Computed values

the gas-phase dissociation Mo(tBu)Cl5 → Mo(tBu)Cl4 + Cl / PBE0-D3(BJ)//ωB97X-D3(BJ) (remark: not checked against measurements; the neutral has a lower form) / dissociation energy at 0 K: 1.37 eV
dried amorphous SiO2 surface exposing strained Si sites (free OH density 1.4 nm⁻²), reaction O-H* + HfCl4 → O-HfCl3* + HCl at a full inhibitor layer of aniline (bound by aniline → C6H6N* + H*; 1.4 per nm²), 1.45 nm² cell, gas at 10 Pa / transition-state theory on rev-vdW-DF2//r2SCAN+rVV10 (remark: not checked against measurements; one patch of a glass that a learned potential made; the slab has a lower form; with estimated vibrations) / common logarithm of the net per-site reaction rate in s⁻¹ at 150 °C, competition from other reactions ignored: 3.4 / common logarithm of the net per-site reaction rate in s⁻¹ at 250 °C, competition from other reactions ignored: 2.6 / common logarithm of the net per-site reaction rate in s⁻¹ at 350 °C, competition from other reactions ignored: 2.1
HfIrSn in P-62m, no. 189, r2SCAN structure / LAK + Boltzmann transport with a constant mean free path (remark: the same calculation in r2SCAN missed its lab check; so anisotropic that a polycrystal's value can lie far from the mean; numerically unsure, as it hardly conducts in one direction) / ordinary Hall coefficient for B ∥ a and ωcτ ≪ 1 at 295 K (RH < 0 for electrons): 23.3 ×10⁻¹⁰ m³/C / ordinary weak-field Hall coefficient at 295 K with the field along the c axis (negative for electron-like carriers): 75.8 ×10⁻¹⁰ m³/C / ordinary Hall coefficient R0 in the weak-field limit at 295 K, averaged over directions (negative for electron-like carriers): 40.8 ×10⁻¹⁰ m³/C
gaseous Ti(O)H⁺, singlet, cation of: hydridooxotitanium / ωB97X-D3(BJ) / Hirshfeld charge of the titanium atom: 1.28 e / Hirshfeld charge of the oxygen atom: -0.22 e / Hirshfeld charge of the hydrogen atom: -0.06 e